Computed values

When the formation of the HOBB(OH)2⁺/OH⁻ ion pair in electron collisions with free B2(OH)4 molecules (parent molecule: tetrahydroxydiboron) is calculated with r2SCAN-D4//ωB97X-D3(BJ) (remark: not checked against measurements; a structure keeps a stray imaginary mode), the minimum energy thermochemically required for the reaction at 0 K is 10.79 eV.

We ran harmonic transition-state theory on optB88-vdW//rev-vdW-DF2 on the reaction Al(C2H5)2(acac)* → Al(C2H5)2* + acac* on Al/Ni-terminated NiAl(110) (acac: acetylacetonate) (remark: the same calculation in rev-vdW-DF2 missed its lab check on barriers; DFT didn't follow the whole path) and found that its log10 of the forward rate constant in s⁻¹ at 200 °C is 1.8, its log10 of the forward rate constant in s⁻¹ at 300 °C is 4.0, its log10 of the forward rate constant in s⁻¹ at 400 °C is 5.5, its base-10 logarithm of the per-site reverse rate constant in s⁻¹ at 300 °C and unit coverages is 3.9 and its log10 of the reactive sticking coefficient at 300 °C is -7.0.

When HfO2 (polar orthorhombic Pca2₁) doped with Mg on 3.12% of the cation sublattice and charge-balanced by vacancies on 1.56% of O sites (film orientation (111), biaxial strain -2%, alloy model: one Hf31MgO63 SQS, domain state: single, tensor axes: 1 = long axis, 3 = P direction from the fluorite reference) is calculated with r2SCAN+rVV10, the clamped-ion piezoelectric coefficient e33 is 0.58 C m⁻², the internal-relaxation part of the piezoelectric stress coefficient e33 is -2.19 C m⁻² and the frozen-ion elastic constant C33 is 469 GPa.

When the reaction Ge2H6(g) → GeH3* + GeH3* (dissociative adsorption) at the two atoms of one dimer (bare Si and bare Si) on hydrogen-covered Si(001)-(2×1) surface, apart from the reaction site, with one antimony atom in the nearest equivalent top-layer site that has no bond to the reaction site (Sb site unoccupied by H, 2.36 nm² periodic cell) is calculated with r2SCAN+rVV10 (remark: not checked against measurements), the adsorption energy of the reactant before it reacts (negative values mean binding) is -0.55 eV and the E_rxn (product vs. separated reactants) is -2.70 eV.

When the reaction Hf* + 4 F* + Si(CH3)3(OCH3)(g) → Hf vacancy + HfF3(OCH3)(g) + SiF(CH3)3(g) at a top Hf atom (originally bonded to already come out onto the surface, 6.3 Å from its site, and has 6 F) on fluorinated monoclinic HfO2(-111), with 18.3 F per nm² (in a rebuilt form of the surface, 1.31 nm² cell) is calculated with HSE06-D3(BJ)//r2SCAN+rVV10 (remark: r2SCAN+rVV10 missed its lab check on which materials etch; the surface has many rebuilt forms, and lower ones may exist; the surface is metastable, as it has a lower form), the overall energy of reaction per atom etched is 2.45 eV.

We ran rev-vdW-DF2//r2SCAN+rVV10 on clean p(2×2) Si(100) with tilted (buckled) surface dimers and adsorbed SOCl2 (molecular adsorption, coverage 0.85 nm⁻²) (remark: the same calculation in r2SCAN+rVV10 missed its lab check; at best metastable, as a reacted form is lower in r2SCAN+rVV10; a bond of the surface opens) and found that its electronic adsorption energy ΔE_ads, exothermic negative is -2.46 eV.

We ran r2SCAN ΔSCF on r2SCAN+rVV10 geometries on an O atom (bonded to C and Hf; accepting an H bond from O; one of 4 alike) of intact adsorbed Hf(OMe)4 on 4H-SiC(0001), with one OH on each top Si atom (coverage 1.02 per nm²) (remark: not checked against measurements; an idealized termination) and found that its O 1s core-level shift (CLS) from the O with bonded neighbors C and Hf in an isolated Hf(OMe)4 molecule is -1.29 eV, its initial-state part of the O 1s shift (relative to O bonded to C and Hf in gaseous Hf(OMe)4) is -0.11 eV and its final-state (screening) part of the O 1s shift (relative to O bonded to C and Hf in gaseous Hf(OMe)4) is -1.18 eV.

When the gas-phase reaction Al(CH3)3 + SiH(OSiH3)3 → AlH(CH3)2 + Si(CH3)(OSiH3)3 (second reactant: a molecular model of a hydride; surface modeled: silica) is calculated with transition-state theory with Eckart tunneling on ωB97M-V//ωB97X-D3(BJ) (remark: not checked against measurements), the log10 of the bimolecular rate constant in cm³/(molecule·s) at 100 °C (high-pressure limit) is -27.8, the log10 of the bimolecular rate constant in cm³/(molecule·s) at 200 °C (high-pressure limit) is -25.3, the log10 of the bimolecular rate constant in cm³/(molecule·s) at 300 °C (high-pressure limit) is -23.6 and the log10 of the bimolecular rate constant in cm³/(molecule·s) at 400 °C (high-pressure limit) is -22.4.

When the gas-phase ion-pair formation e⁻ + MoOCl(NEt2) → MoOCl⁻ + NEt2⁺ (rearranged) + e⁻ is calculated with B2GP-PLYP-D3(BJ)//ωB97X-D3(BJ) (remark: not checked against measurements; a ground state's spin is unsure), the minimum energy thermochemically required for the reaction at 0 K is 7.15 eV.

When the reaction AlH(CH3)2Br* + ScBr2* → AlH(CH3)Br* + Sc(CH3)Br2* on Al/Sc-terminated Al3Sc(111) is calculated with RPBE//rev-vdW-DF2 (remark: the saddle is only one stage's, and another may be higher; DFT didn't follow the whole path), the transition-state energy relative to the separately adsorbed reactants is 0.90 eV.

When a freestanding [100]-oriented nanowire, 1.56 nm in diameter, of Au (space group No. 225) (45-atom repeat unit) is calculated with RPBE on rescaled r2SCAN geometries (remark: this method missed its lab check on elements' work functions), the Φ is 4.85 eV.

When an O atom (bonded to 3 Ga at 1.81 to 2.08 Å) in non-crystalline Ga2O3 (non-defective cell, melt-quench realization 2) is calculated with HSE06 on r2SCAN geometries (remark: such values missed their lab check; a learned potential made the glass), the ¹⁷O quadrupolar coupling constant C_Q is 5.14 MHz.

When adsorbed BCl3 on a bare β-Si3N4 (0001) surface (molecular adsorption, coverage 0.67 nm⁻²) is calculated with r2SCAN+rVV10 (remark: the surface is metastable, as it has a lower form; at best metastable, as a reacted form is lower in r2SCAN+rVV10), the shortest Cl-Si bond length between adsorbate and surface is 2.37 Å, the shortest B-N bond length between adsorbate and surface is 1.51 Å and the largest change in boron-chlorine bond length on adsorption is 0.150 Å.

We ran ωB97X-D3(BJ) on gaseous NiOF (name: fluorooxonickel) and found that its charge on the Ni atom from Hirshfeld population analysis (HPA) is 0.58 e, its charge on the O atom from Hirshfeld population analysis (HPA) is -0.24 e, its charge on the F atom from Hirshfeld population analysis (HPA) is -0.34 e, its Hirshfeld spin population on the Ni atom is 1.80, its Hirshfeld spin population on the O atom is 1.09 and its Hirshfeld spin population on the F atom is 0.11.

When a freestanding (101)-oriented tetragonal HfO2 (P42/nmc) thin film with a thickness of 6 cation layers (indexed on a 3.6 × 3.6 × 5.2 Å cell, bare, doped with 1 Ti for Hf per 45 Å² cell, dopants in the outermost cation layer) is calculated with r2SCAN+rVV10 (remark: this method missed its lab check; includes the doped film's leaving its phase), the segregation energy relative to the slab center (negative = favorable) is -0.885 eV per Ti.

When dissociative electron attachment to gas-phase SbH2Cl yielding H⁻ and SbHCl is calculated with r2SCAN-D4//ωB97X-D3(BJ) (remark: not checked against measurements), the minimum energy thermochemically required for the reaction at 0 K is 1.94 eV.

When a C atom (in C2H5; bonded to 3 H and C, and to Ti of the surface) of reacted GaEt3 (split into C4H10Ga (on Si and Ti) and C2H5 (on Si and Ti)) on clean C54 TiSi2(001) surface (adsorbed at a surface density of 0.64 × 10¹⁴ per cm²) is calculated with RPBE ΔSCF on r2SCAN+rVV10 geometries (remark: its lab check passed, but had no case like this; the thin slab distorts; the surface is metastable, as it has a lower form; other products may be lower), the C 1s BE (vs. EF, one-point calibration to experiment) is 285.27 eV.

We ran RPBE//rev-vdW-DF2 on the reaction Zn(C2H5)(dmap)* → Zn(C2H5)* + dmap* on Cu(111) (dmap: 1-dimethylamino-2-propoxide) (remark: this method puts whole depositions too far uphill) and found that its reaction energy at infinite separation of the adsorbed species is -0.08 eV.

When B2 NiBe is calculated with r²SCAN (remark: not checked against measurements; the lattice has imaginary phonons at 295 K in one or more functionals), the Ni-s fraction of the projected DOS at the Fermi energy is 18 %, the PDOS_Ni-p(EF)/ΣPDOS(EF) is 4 %, the Ni-d fraction of the projected DOS at the Fermi energy is 66 %, the Be-s fraction of the projected DOS at the Fermi energy is 3 % and the PDOS_Be-p(EF)/ΣPDOS(EF) is 9 %.

When the gas-phase reaction TeH(NCO) → TeH + NCO is calculated with ωB97M(2)//PBE0-D3(BJ) (remark: not checked against measurements; spin-orbit coupling is treated only roughly), the bond dissociation enthalpy at 298 K is 242.3 kJ mol⁻¹.

When the reaction SiH2Cl2(g) → SiH2Cl* + Cl* (dissociative adsorption; SiH2Cl goes to the Si atom and Cl to the Ga atom) at the two atoms of one dimer (bare Si and bare Ga) on H/Si(001)-(2×1), H-covered everywhere but the reaction site (2.36 nm² surface cell) is calculated with HSE06-D3(BJ)//r2SCAN+rVV10 (remark: not checked against measurements), the adsorption energy of the reactant before it reacts (negative values mean binding) is -0.59 eV and the E_rxn (product vs. separated reactants) is -1.20 eV.

We ran r2SCAN+rVV10 on an inhibitor layer of butanethiol (bound by BuSH + OH* → C4H9S* + H2O) on hydroxylated wurtzite ZnO(0001), with 5.6 bridging OH per nm² (1.44 nm² cell, 0.7 molecules per nm²) and found that its covered area fraction (van der Waals spheres) is 0.23, its diameter of the largest opening between the molecules is 8.5 Å and its average elevation of the molecules' outermost atoms above the surface is 3.3 Å.

When Au on Nb's site at the coherent twin boundary on (112) in Nb (space group Im-3m) (after sliding sideways from the ideal structure) is calculated with PBEsol on r2SCAN geometries (remark: not checked against measurements), the segregation energy at the site closest to the fault plane (negative = bound) is -0.016 eV.

When H–N bond scission of NH* to H* + N* over W(110) is calculated with optB88-vdW//rev-vdW-DF2 (remark: not checked against measurements), the reaction energy at infinite separation of the adsorbed species is -0.20 eV.

We ran LAK + Boltzmann transport with a constant mean free path on Ni3In2S2 (space group R-3m) (r2SCAN structure) (remark: the same calculation in r2SCAN missed its lab check; so anisotropic that a polycrystal's value can lie far from the mean) and found that its ordinary Hall coefficient R0 at 295 K in a weak field parallel to a (negative for electron-like carriers) is -2.73 ×10⁻¹⁰ m³/C, its normal Hall coefficient at 295 K in a weak magnetic field parallel to c (negative for n-type conduction) is 2.62 ×10⁻¹⁰ m³/C and its 295 K ordinary Hall coeff. (low field, avg. over directions, − for electrons, + for holes) is -0.947 ×10⁻¹⁰ m³/C.

When a shorted capacitor of wurtzite Al0.67Sc0.33N (0001) on Ti-ended TiN(111) and under Al(111) (8 cation planes thick, ordered alloy with zigzag chains of the rarer cation, rock-salt TiN and fcc Al strained to fit the film, abrupt single-domain model) is calculated with PBEsol on r2SCAN+rVV10 geometries (remark: not checked against measurements; the bottom electrode is strained by up to 5.6%; an electrode reconstructed), the difference in average electron barrier height of the two interfaces (polarization up minus down) is -0.56 eV and the net energy change on reversing the polarization from down to up is -0.73 J/m2.

When the aqueous cleavage of the Sc-O bond of Sc(OH)2(H2O)-OSc(OH)2(H2O) (a cluster model of Sc2O3) by HF with H3O⁺ (3 further explicit waters, etchant at 1 mol/L, its parts already together, a path on which the metal first binds the new group) is calculated with LC-ωPBE-D3(BJ)/SMD//B3LYP-D4 (remark: this method missed its lab check; the metal has fewer neighbors than in many solids, so may react far more easily than its film; the metal may hold too few waters; ωB97M-V's barriers on metals are below measured ones; forms with a further bridge, which can be much lower, were left out), the Gibbs energy of activation at 25 °C taken as the largest increase from the reactants or any preceding minimum is 55.0 kJ mol⁻¹ and the log₁₀(k_TST/s⁻¹) per bond (25 °C, [preassociated etchant] = 1 M) is 3.2.

When gaseous VOF3 (name: trifluorooxovanadium) is calculated with ωB97X-D3(BJ), the charge on the V atom from Hirshfeld population analysis (HPA) is 0.77 e, the charge on the O atom from Hirshfeld population analysis (HPA) is -0.23 e and the Hirshfeld (stockholder) charge of each F atom is -0.18 e.

When the hydrogen-hydrogen pair (H_i–H_i) in baddeleyite (ZrO2) (charge 0, C1 symmetry, local vibrational mode: the 3rd highest of 4, a rattling of H2 mixed with its rotation, which is far from harmonic) is calculated with r²SCAN, the harmonic vibrational frequency is 1061 cm^-1.

When the aqueous cleavage of the Si-Si bond of SiH-Si across the dimer of a nine-atom cage cut from Si(100) and capped with H (a cluster model of silicon) by HF2⁻ (3 further explicit waters, etchant at 1 mol/L, associative path) is calculated with ωB97M-V/C-PCM//B3LYP-D4 (remark: this method missed its lab check), the relative Gibbs energy of the pre-reactive complex (25 °C, separated reactants as zero) is 37.6 kJ mol⁻¹, the G_rel of the 1st TS (forming Si–F bond, 25 °C, zero at separated reactants) is 72.7 kJ mol⁻¹, the ΔG(INT1, adduct) at 25 °C relative to separated reactants is 62.5 kJ mol⁻¹, the ΔG(IM2) relative to isolated reactants (bond cleaved, new group on central atom, T = 25 °C) is 70.1 kJ mol⁻¹, the free energy of the H-transfer transition state TS3 relative to the isolated reactants at 25 °C is 79.6 kJ mol⁻¹ and the G(product complex) − G(separated reactants) at 25 °C is -54.2 kJ mol⁻¹.

We ran r2SCAN with HSE06 band edges on manganese at an interstitial site in rutile (TiO2) (chemical potentials referenced to the elemental phases) (remark: a lower state may be missing; not checked against measurements) and found that its midgap formation energy is -3.50 eV and its defect charge state q (EF at midgap) is 4 e.

When an O vacancy holding one H in amorphous Ga-Zn oxide (Ga:Zn = 1:1) (mean over sites, Fermi level at the conduction band minimum, against ½O2 and ½H2) is calculated with HISS (remark: a learned potential made the glass; not checked against measurements), the formation energy in charge state +1 is 4.56 eV.